Simulation summary

compound  case  functional  remark  result
diamond-structure Si (Fd-3m) in which Al replaces 0.463% of the atoms (N_Al = 2.3×10²⁰ cm⁻³)  periodic array of neutral dopants, at the undoped r2SCAN lattice, no spin-orbit coupling  r²SCAN  not checked against measurements  theoretical band gap of the undoped host 0.779 eV
180° ferroelectric domain wall lying in the (11-20) plane of wurtzite AlN  the armchair inversion boundary  r2SCAN+rVV10  not checked against measurements; small changes of the gap are unreliable  theoretical band gap (of a single domain, on the supercell's k-mesh) 4.9 eV; theoretical band gap (with the walls, on the supercell's k-mesh) 4.8 eV; valence band edge relative to a single domain's 0.11 eV; conduction band edge relative to a single domain's -0.02 eV
the aqueous cleavage of the Ge-N bond of Ge(OH)3-NH2 (a cluster model of the oxidised surface of a nitride of Ge) by water  3 further explicit waters, in pure water, associative path  LC-ωPBE-D3(BJ)/SMD//B3LYP-D4  this method missed its lab check  Gibbs energy of the reactant complex relative to the separated reactants (25 °C) 11.6 kJ/mol; Gibbs energy of the first transition state relative to the separated reactants (Ge-O forms and 2 H transfers, 25 °C) 45.5 kJ/mol; Gibbs energy of the intermediate relative to the separated reactants (adduct, 25 °C) -12.8 kJ/mol; Gibbs energy of the second transition state relative to the separated reactants (Ge-N breaks, 25 °C) 9.7 kJ/mol; Gibbs energy of the product complex relative to the separated reactants (25 °C) -11.6 kJ/mol
(001)-oriented polar orthorhombic Hf0.5Zr0.5O2 film (space group Pca2_1) between two short-circuited NbN(110) electrodes  8 cation planes thick, ordered alloy, rock-salt NbN strained to fit the film, abrupt single-domain model, polarization counted from cubic fluorite  LDA on r2SCAN+rVV10 geometries  the same calculation in HSE06 missed its lab check  electron barrier (interface that the polarization points away from) 1.54 eV; electron barrier (interface that the polarization points toward) 0.31 eV; hole barrier (interface that the polarization points away from) 2.43 eV; hole barrier (interface that the polarization points toward) 3.67 eV
threefold-coordinated N with a dangling bond (bonded to three Al) near the Al2O3/Al0.25Ga0.75N(0001) interface  1.3 Å into the Al0.25Ga0.75N from interface 2, the N face, (000-1), of Al0.25Ga0.75N against Al2O3  HSE06  one site in one model  net spin moment (charge state +1) 2 μB; length of the N atom's shortest bond, to Al (charge state +1) 1.885 Å; intrinsic atomic orbital (IAO) charge of the N atom (charge state +1) -0.73 e; largest Hirshfeld spin of one atom, on N (charge state +1) 0.72 μB
gaseous Ti(CF3)Cl3⁻  doublet, anion of: trichloro(trifluoromethyl)titanium  ωB97X-D3(BJ)  -  zero-point energy 0.439 eV; lowest harmonic wavenumber 35 cm-1; highest harmonic wavenumber 1171 cm-1
gaseous HfCl2(NMe2)2⁺  doublet, cation of: dichlorobis(dimethylamido)hafnium  ωB97X-D3(BJ)  -  lowest Hirshfeld spin population on one dimethylamido ligand 0.18; highest Hirshfeld spin population on one dimethylamido ligand 0.85
clean (111) surface of rhodium  surface Rh atom (bonded to 9 Rh, and to C of the adsorbate; 0.1 Å above the adsorbate-free surface's top heavy atom; one of 2 alike) beside intact adsorbed benzotriazole, coverage 1.01 per nm²  r2SCAN on r2SCAN+rVV10 geometries  -  Bader charge of Rh (ground state) 0.04 e; Bader charge of Rh (with the core hole, counting its charge) -0.08 e